Calculated properties

1. OsAl (Pm-3m), H trapped at a vacancy of Os: r2SCAN+rVV10 on rescaled r2SCAN geometries (remark: not checked against measurements) common logarithm of the vacancy content per matrix atom that puts half of the H in H–vacancy complexes at 100 °C -11.8, common logarithm of the vacancy content per matrix atom that puts half of the H in H–vacancy complexes at 400 °C -6.7, common logarithm of the vacancy content per matrix atom that puts half of the H in H–vacancy complexes at 800 °C -4.3
2. the gas-phase reaction Pt(acac)2 → Pt(CH3C(O)CHCO)(acac) + CH3, acac: acetylacetonate: a collision-limit estimate on r2SCAN-D4//PBE0-D3(BJ) with Lindemann falloff (remark: not checked against measurements) common logarithm of an upper bound to k in s⁻¹ at 300 °C, N2 bath gas at 100 Pa -6.4
3. amorphous InGaZnO4, In atom (neighbours O at 2.05, 2.14, 2.15 and 2.44 Å; H at 1.81 Å; nearest metal Zn at 3.11 Å; 1.81 Å from the defect) at an O vacancy holding one H (charge 0; as H on metal; the missing O was bonded to 2 In and 1 Zn; nearest metals In at 1.9 Å, In at 2.2 Å, Zn at 2.4 Å, Ga at 3.4 Å and Ga at 3.6 Å): DFT-r2SCAN (remark: a learned potential made the glass; it may ionize in a larger cell; this form is never the stable one in HSE06) s-like net spin within the atom's PAW radius 0.043 electrons, atomic p spin population (PAW sphere) 0.035 electrons, d-projected spin population within the atomic PAW sphere 0.003 electrons
4. Ge4Se3S (P-1), Zr on Ge's site, an ordered alloy, on the 2i site with 1 S + 2 Se neighbours at a mean 2.53 Å: DFT-HSE06 (remark: a lower state may be missing; less sure for a partly filled d or f shell) ε(2+/1+) − E_v 0.52 eV, E_c − ε(2+/1+) 0.94 eV, ε(1+/0) − E_v 1.20 eV, E_c − ε(1+/0) 0.26 eV